First-principles data

- O on C's site with added H near the interface of nitrided SiO2 on the polar faces of 4H-SiC, nitrided SiO2/4H-SiC interface 1 (Si face, (0001)), 6.8 Å into the 4H-SiC: HSE06 (remark: one site in one model; the passivant doesn't stay bonded at the defect; this method missed its lab check) Fermi level above the 4H-SiC VBM at which charge states +3 and +1 have equal formation energy 0.34 eV, Fermi level above the 4H-SiC VBM at which charge states +1 and 0 have equal formation energy 2.87 eV, Fermi level above the 4H-SiC VBM at which charge states 0 and -1 have equal formation energy 3.02 eV